Computed values

When CsCl-type CoFe is calculated with r2SCAN+rVV10, the density of states within about 0.2 eV of the Fermi level is 0.338 states/eV per atom, the mean Fermi velocity is 6.787 10⁵ m/s, the spin polarisation near the Fermi level is -21.23 % and the largest spin moment on one atom is 3.041 μB. Experiment gives it an ordered moment of 3.05 μB (ordered CsCl type, for Fe, approximate).
When CaCu5 in P6/mmm is calculated with BLYP, the density of states within about 0.2 eV of the Fermi level is 0.405 states/eV per atom.
When MnFeNi6 in P4/mmm is calculated with DFT (LDA), the density of states within about 0.2 eV of the Fermi level is 0.866 states/eV per atom, the spin polarisation near the Fermi level is -15.58 % and the largest spin moment on one atom is 2.826 μB.
We ran DFT-PBE on NaAlSi in P4/nmm (-0.5% biaxial strain in the (110) plane) and found that its density of states within about 0.2 eV of the Fermi level is 0.136 states/eV per atom, its energy relative to the unstrained cell is 0.328 meV/atom and its mean in-plane stress, positive in tension is -0.354 GPa.
When Hf3ZrC3P in Pmmm is calculated with DFT-r2SCAN, the density of states within about 0.2 eV of the Fermi level is 0.194 states/eV per atom.
When ordered Ta0.5Nb0.5N in P-3m1 is calculated with DFT-PBE, the density of states within about 0.2 eV of the Fermi level is 0.207 states/eV per atom.
We ran DFT (LDA) on Ba2TiVS6 in P-3m1 (+1.5% biaxial strain in the (11-20) plane, other dimensions held) (remark: doubtful) and found that its density of states within about 0.2 eV of the Fermi level is 0.343 states/eV per atom.
We ran DFT-r2SCAN on Pb2TiTaO6 in P4/mmm and found that its density of states within about 0.2 eV of the Fermi level is 0.272 states/eV per atom.
When PbSrNb2O6 in P4/mmm (-2.4% biaxial strain in the (001) plane) is calculated with DFT-PBE, the density of states within about 0.2 eV of the Fermi level is 0.302 states/eV per atom, the energy relative to the unstrained cell is 18.79 meV/atom and the mean in-plane stress, positive in tension is -9.871 GPa.
When MgLi in Pm-3m (on the lattice of MgAg) is calculated with DFT-PBEsol, the density of states within about 0.2 eV of the Fermi level is 0.389 states/eV per atom, the mean Fermi velocity is 9.059 10⁵ m/s, the shear modulus (Hill average) is 22.94 GPa, the Young's modulus (Hill average) is 57.95 GPa, the elastic constant C11 is 56.54 GPa and the elastic constant C12 is 32.97 GPa.
When MgY2Ge2 in P4/mbm (+3% biaxial strain in the (100) plane) is calculated with DFT (LDA), the density of states within about 0.2 eV of the Fermi level is 0.310 states/eV per atom, the energy relative to the unstrained cell is 18.41 meV/atom and the mean in-plane stress, positive in tension is 4.379 GPa.
We ran PW91 on Ca3Zr3Sn2C2 in P-4m2 (+1% biaxial strain in the (100) plane) and found that its density of states within about 0.2 eV of the Fermi level is 0.527 states/eV per atom.
We ran DFT-PBEsol on LiLaBi2 in P4/nmm (+1.5% uniaxial strain along [110], other dimensions held) (remark: doubtful) and found that its density of states within about 0.2 eV of the Fermi level is 0.321 states/eV per atom and its energy relative to the unstrained cell is 1.340 meV/atom.
When SnSi2 in I4_1/amd is calculated with DFT-PBE (remark: doubtful), the density of states within about 0.2 eV of the Fermi level is 0.328 states/eV per atom.
When ordered GaP0.2Sb0.8 in R3m (on the lattice of In5PSb4) is calculated with rSCAN (remark: doubtful), the density of states within about 0.2 eV of the Fermi level is 0.069 states/eV per atom.
When Zr2AlC MAX phase in P63/mmc is calculated with DFT-PBEsol, the density of states within about 0.2 eV of the Fermi level is 0.333 states/eV per atom.